actinium nitride Ac3N2 in R-3m; DFT (r2SCAN); density: 8.96 g/cm3; signed distance to the hull of all other phases (positive above): 32 meV atom⁻¹; E_coh: 5.03 eV/atom; DOS at the Fermi level: 0.64 per eV per atom
chalcopyrite CuInTe2; hybrid DFT (HSE06); computed band gap: 0.97 eV; vs experimental value: band gap 0.98 eV (chalcopyrite)
half-Heusler ScPtSb; hybrid DFT (HSE06); computed minimum direct energy gap: 1.40 eV
Ag1 O6 Te1 V1 in P-31c; DFT (r2SCAN); E_f: -1.41 eV/atom
As1 P1 Sn1 Zn1 (110) surface in I2_12_12_1, slab: large; the study of adsorption in HSE06+D4 (starting from r2SCAN's structures); HSE06-D4 adsorption energy of CO: -1.11 eV
yttrium titanium niobium oxide YTiNbO6 in P2_1/c; DFT (r2SCAN); V/N: 11.7 Å³ per atom
Mg3ZnCr8F48 in P-1; r2SCAN+U+rVV10; bulk modulus: 26 GPa
pre-perovskite PbTiO3, Mo_{Ti}; the study of a defect (r2SCAN, against HSE06's band edges); E_form (mid-gap Fermi level, growth conditions favoring the defect): -0.50 eV
Zr-Ti compound Zr4Ti3 in P6_3/m; DFT (r2SCAN); bulk modulus: 102 GPa
Ba4Cu2Sc2O9 in Pmmm, (201) surface; DFT (r2SCAN); γ_surf: 0.90 J/m2
cadmium indium oxide Cd2In2O5 in R3m; HSE06 with spin-orbit coupling where it matters, over all directions; electron effective mass m*: 0.21 m_e
LuVO3 in Pnma; DFT (r2SCAN); largest site-resolved magnetic moment: 1.50 μ_B; μ_0M_s: 0.43 T; lowest energy among non-FM spin configurations, referenced to FM: 7 meV per magnetic atom; vs experimental value: ordered moment 1.18 μB (distorted perovskite, for V, 4.2 K, neutron diffraction)
Ni-Cu-Zn compound Ni3Cu4Zn in P4/mmm, (100) facet, spin polarisation off; DFT (r2SCAN); γ_surf: 1.94 J/m2
Ni31Si12 in P321, interstitial Ni; DFT (r2SCAN) (remark: with the framework broken); binding energy (BE) of one additional Ni atom: -0.16 eV
Ag3 O8 P2 Sc1 in C2/m; r2SCAN+rVV10; magnetic moment per atom: 0.00 μB/atom
CsBi2CuS4 in Cmc21; r2SCAN+rVV10; bulk modulus: 31 GPa